Calculated properties

Crystal; Theory; Remark; Migration barrier in the easiest direction minus the bulk's, plus the segregation energy [eV]
O interstitial diffusion within the plane of the Σ3 (111)[1-10] symmetric tilt GB in CsCl-type IrAl; DFT (PBEsol); "not checked against measurements; some host atoms leave their sites in the lowest form"; -1.84